Computed values

monoclinic lanthanum cobalt nitride LaCoN3 (C2/m, #12), neutral Co monovacancy (V(Co)), 30-atom supercell by DFT-r2SCAN → net spin moment of the cell 1 μB, largest spin moment on one atom 1.256 μB
monoclinic PtI2Br (C2/c, #15) by DFT-r2SCAN → mean distance from I to its 2 nearest neighbours 2.812 Å
tetragonal Sr-Pt-Bi compound Sr8PtBi5 (I-4, #82), neutral Bi monovacancy (V(Bi)) (site 2 of 2), pure-element reservoirs, 28-atom supercell by DFT-HSE06 (remark: doubtful: it includes the strain energy of another functional's geometry) → formation energy 1.11 eV
tetragonal UAsTe (P4/nmm, #129) by SCAN+rVV10 (remark: doubtful: the cells may be in different spin or electronic states, so their differences needn't come from the stated change) → density of states within about 0.2 eV of the Fermi level 2.618 states/eV per atom, spin polarisation near the Fermi level 93.81 %
cubic Mg2Si, Nb atom occupying a Mg lattice site (Nb(Mg)), Nb doping level: 2.5% by DFT-r2SCAN → lattice constant a 6.328 Å, mean distance from the doped site to its 4 nearest neighbours 2.646 Å, change in volume per atom -0.491 %
orthorhombic Ca2YAu2AgIn3 (Amm2, #38) by DFT-PBEsol → lowest optical phonon at the zone centre (negative if imaginary) 68.43 cm⁻¹
hexagonal Ta-Ru-Al compound Ta2RuAl3(10-10) surface (P6_3/mmc, #194), 8.8 Å thick film by HSEsol+SOC → density of states within about 0.2 eV of the Fermi level 0.444 states/eV per atom
monoclinic Sn2OFBr (C2/m, #12) by DFT-PBEsol → lattice constant a 5.648 Å, lattice constant b 12.30 Å, lattice constant c 5.683 Å
rhombohedral hafnium indium carbide Hf2InC(11-20) surface (R3m, #160), 6.6 Å thick film by HSE12s → computed band gap 0.00 eV; vs observed: bulk Hf2InC (211 MAX phase, P63/mmc): band gap 0 eV (a metal, no gap)
orthorhombic Rb2GeClBr3 (Immm, #71), neutral Cl monovacancy (V(Cl)), 35-atom supercell by SOGGA (remark: doubtful) → net spin moment of the cell 0.332 μB, largest spin moment on one atom 0.044 μB
monoclinic barium uranium telluride BaUTe4(100) surface (C2/m, #12), 6.1 Å thick film by DFT-r2SCAN (remark: doubtful) → magnetic moment 0.39 μB per atom
hexagonal scandium sulfide Sc2S(10-10) surface (P6_3/mmc, #194), 5.9 Å thick film by HSEsol (remark: doubtful: it includes the strain energy of another functional's geometry) → surface energy 1.19 J/m²